Within r²SCAN, P substituting for Ti at the coincidence interface of C54 TiSi2(001) with Si-terminated 3C-SiC(111) (most stable site, one solute atom per 0.59 nm², matched at 3:7 surface cells, rotated by 10.7°, SiC strained by 1.6% and 1%, with a the shortest axis and c the longest) (remark: an idealized interface, with no sites tried inside the SiC; the two sides sheared, so it depends on the coverage) is found to have a smallest P-Si spacing around the P solute of 2.23 angstrom, a smallest P-Ti spacing around the P solute of 2.71 angstrom, a Bader charge of solute P of -1.47 e, a Hirshfeld magnetic moment of the P solute of 0.00 μB and a Voronoi polyhedral volume of the P solute atom of 15.3 Å³.